Simulation summary

When a neutral Ir-on-Y antisite in Y4Ir7Ge6 (space group Im-3m) (34-atom cell) is calculated with HISS, the density of states within about 0.4 eV of the Fermi level is 0.310 states/eV per atom.